First-principles data

- Mg₃GaSn₄ (Pmmm): DFT-PBEsol (remark: doubtful) DOS within ~0.4 eV of E_F 0.400 states/eV per atom
- ScInAl₂N₄(11-20) slab (P3m1), film thickness 8.3 Å: DFT (LDA) electron affinity χ 3.63 eV
- wurtzite SiC, selenium incorporated on the carbon sublattice, 1 in every 36 substituted: r2SCAN+D3(BJ)-ATM (remark: doubtful: the moment doesn't fit the electron count, so bands are partly filled on this k-mesh) total spin moment per cell 1.111 μ_B, max. atomic spin moment m_s 0.034 μ_B
- LaAgCu(100) slab (C2/m), film thickness 8.1 Å: DFT-HSE06 electron work function 2.60 eV
- SrNiSn3 (I4mm): OFR2 (remark: doubtful: it includes the strain energy of another functional's geometry) ΔE_f -0.46 eV atom⁻¹
- Nb₄Rh (R-3m): DFT-PBEsol ΔE_f -0.16 eV atom⁻¹
- Zr2Ti2GeSi (P4mm): DFT-r2SCAN cell parameter a 3.813 Å, unit-cell parameter c 7.378 Å
- Ru₃Co(10-10) slab (P6₃/mmc), film thickness 13.7 Å: DFT-PBEsol average distance from each atom to its closest neighbor 2.544 Å, distance between the top and bottom atomic planes of the slab 12.00 Å, smallest interatomic separation 2.516 Å
- WMo₂Ge₆(010) slab (Immm), film thickness 16.4 Å: DFT-r2SCAN electron work function 4.51 eV
- Ba2SiTe4 (P21/m), Sr substituting for Ba (site 2 of 2), 1 in 8: DFT-r2SCAN cell parameter a 7.599 Å, b-axis lattice constant 7.663 Å, unit-cell parameter c 9.602 Å, average distance from the dopant site to its 6 nearest neighbors 3.503 Å, relative change in mean atomic volume -0.923 %
- Zn₃Cd₃S₂SeTe₃ (Cm): PET-OMat-S (machine-learned potential) isotropic shear modulus μ (Hill approximation) 19.34 GPa, Young's modulus (Voigt–Reuss–Hill average) 50.84 GPa, highest Γ-point phonon frequency of the simulation cell 266.4 cm^-1, ΔE_mix vs. Cm Cd₆S₂SeTe₃ and Cm Zn₆S₂SeTe₃ 1.661 meV per atom, Poisson's ratio (Voigt–Reuss–Hill average) 0.314, v_L (polycrystal) 3.713 km s⁻¹
- PtAgO₂ (P2/m), cadmium incorporated on the silver sublattice (site 2 of 2), 1 in every 6 substituted: DFT-r2SCAN substitutional energy -0.47 eV